compound & symmetry & method & result \\
\hline
orthorhombic Au2ZnCdCs2Te4 & C222 & r2SCANh & volume per atom 36 A^3/atom \\
tetragonal Cu2LiPSe4 & I-4 & r²SCAN & volume per atom 21 A^3/atom \\
orthorhombic Ga4InS5 & Pnnm & r2SCAN+rVV10 & volume per atom 22 A^3/atom \\
rhombohedral HgCaO2 & R-3m & r2SCAN, quasi-harmonic to first order & average linear CTE at 300 K (r2SCAN) 9.0 10⁻⁶/K; r2SCAN average linear TEC in the range 300–1000 K 10.3 10⁻⁶/K; r2SCAN Grüneisen parameter γ at 300 K 0.90; constant-volume thermal pressure coefficient at 300 K from the r2SCAN functional 1.80 MPa/K \\